Simulation summary

formula  symmetry  method  atomic volume [Å³/atom]
GaLuO3  R3, rhombohedral  DFT-PBEsol  11.9
In2PAs  P3m1, trigonal  MACE-MPA-0 (machine-learned potential)  28.1
AlIn5PAs5  Pm  PET-MAD-S 1.6 (machine-learned potential)  26.9
Pt2BiSn  P-6m2, hexagonal  DFT-PBE  22.3